AgAuPbO2 (C2/c) by r²SCAN => cell parameter a 8.498 angstrom, b-axis lattice constant 9.097 angstrom, lattice parameter c 6.212 angstrom, calculated density 10.09 g cm⁻³, mean NN distance 2.099 angstrom, β (conventional cell) 131.8 °
MnCo2FeN (P4/mmm) by DFT-LDA => N(E) within ~0.2 eV of E_F 1.001 states/eV per atom, spin polarisation near the Fermi level -2.92 %, largest on-site spin moment 2.841 μ_B